Calculated properties

PBEsol gives the tetragonal SnSi2Ge3 (100) surface (space group I-4m2) (8.1 Å slab, dangling bonds saturated with H) an electron affinity of 3.6 eV.

PBEsol gives the cubic KF (110) surface (space group Fm-3m) (thickness t = 16.9 Å) an electron affinity of 0.8 eV.

PBEsol gives the rhombohedral ordered Hg0.5Zn0.5Se0.5Te0.5 (11-20) surface (space group R3m) (thickness t = 4.3 Å) an electron affinity of 3.8 eV.

vdW-DF gives a sheet of SrBiS2F (space group P4/nmm) (2 layers) an electron affinity of 4.5 eV.

PBE gives a sheet of BaSrBi4O8 (remark: doubtful) an electron affinity of 2.0 eV.

r2SCAN gives the tetragonal Ga3P2As (100) surface (space group I-4m2) (thickness t = 7.7 Å) an electron affinity of 4.1 eV.

HSE06@PBE predicts that the chalcopyrite MgSiN2 (110) surface (space group I-42d) (thickness t = 4.9 Å) has an electron affinity of 2.7 eV.

LDA predicts that a sheet of SnGeSeTe (space group Pm) (2 layers) (remark: doubtful) has an electron affinity of 4.9 eV.

r2SCAN gives the tetragonal CsTlClI (110) surface (space group P4mm) (thickness t = 13.7 Å) an electron affinity of 1.7 eV.

LAK gives the α-cristobalite SiO2 (100) surface (space group P43212) (thickness t = 10.2 Å) an electron affinity of 4.8 eV. In experiments on SiO2 (phase not stated), the electron affinity is 0.9 eV.

r2SCAN predicts that the monoclinic ordered NbAs0.75P0.25 (010) surface (space group Cm) (thickness t = 3.4 Å) has an electron affinity of 4.8 eV.

PBE+D3(BJ) predicts that the (11-20) surface of CuPt-ordered InAlP2 (space group R3m) (6.0 Å film) has an electron affinity of 4.8 eV.

PBE gives the rhombohedral SrPbF4 (11-20) surface (space group R-3m) (thickness t = 8.3 Å) an electron affinity of 1.2 eV.

revPBE+D3 predicts that the layered hexagonal AlN (10-10) surface (thickness t = 5.7 Å) has an electron affinity of 3.0 eV. In experiments on AlN (wurtzite, P63mc), the electron affinity is 1.9 eV (298 K).

PBE gives the tetragonal ordered Mg0.75Zn0.25O (110) surface (space group P4/mmm) (thickness t = 10.7 Å) an electron affinity of 2.5 eV.

PBE0@PBE gives a (11-20) film of GaAlAs2 (about 10 Å thick ({110} on the underlying cubic axes), with Sb for the outermost As) an electron affinity of 3.7 eV.

PBE gives the monoclinic ordered Mg0.8Zn0.2S (100) surface (space group C2/m) (thickness t = 15.9 Å) an electron affinity of 3.7 eV.

r2SCAN gives the (010) surface of BeCd4Se2Te3 (space group Cm) (8.7 Å film) an electron affinity of 3.8 eV.

RPBE predicts that the trigonal ordered ZnS0.75Te0.25 (11-20) surface (space group P3m1) (thickness t = 9.8 Å) has an electron affinity of 3.3 eV.

PBE0@PBE gives a sheet of rhombohedral Bi2Te2Se (space group R-3m) (1-layer slab) an electron affinity of 4.0 eV.

r2SCAN predicts that a sheet of BiSb3Se4Te2 has an electron affinity of 4.7 eV.

PBE gives the monoclinic AlGaO3 (100) surface (thickness t = 20.9 Å) an electron affinity of 4.2 eV.

r2SCAN+rVV10 gives a sheet of BiSbTe3 (remark: doubtful) an electron affinity of 3.8 eV.

PBEsol predicts that the (110) surface of SiSn (space group F-43m) (8.5 Å film, hydrogen-capped) has an electron affinity of 3.4 eV.

HSE06 predicts that the hexagonal CdTe (11-20) surface (space group P63mc) (thickness t = 9.2 Å) has an electron affinity of 3.4 eV. When CdTe (cubic, F-43m) is measured, the electron affinity is 4.28 eV.

LDA gives the tetragonal Sr2TiSnO6 (100) surface (space group I4/m) (thickness t = 5.5 Å) an electron affinity of 2.7 eV.

rev-vdW-DF2 gives a neutral Se vacancy (site 4 of 4) in a sheet of GeSb2Se4 (28-atom cell) (remark: doubtful) an electron affinity of 4.8 eV.

HSE06 predicts that the β-Si3N4 (0001) surface (thickness t = 4.4 Å) has an electron affinity of 4.2 eV. Measurements on Si3N4 (amorphous) find an electron affinity of 2.1 eV.

PBE predicts that the monoclinic ZrS2 (001) surface (space group P21/c) (thickness t = 6.2 Å) has an electron affinity of 5.1 eV.

r2SCAN+rVV10 gives the (001) surface of Al2Ge2O7 (space group C2/c) (13.7 Å film) an electron affinity of 4.3 eV.

PBE gives the (11-20) surface of Zn2SSe (space group P3m1) (5.9 Å film) an electron affinity of 3.6 eV.

r2SCAN+D3(BJ) gives a Ga-for-Ti substitution in a sheet of ordered Zr0.5Ti0.5PCl (1/6 substitution) (remark: doubtful) an electron affinity of 6.0 eV.